Simulation summary

| formula | symmetry | theory | remark | magnetization M [Bohr magnetons per atom] |
|---|---|---|---|---|
| trigonal MnGa2S4 (manganese thiogallate) | P-3m1 | LDA | not the ground state | 0.7 |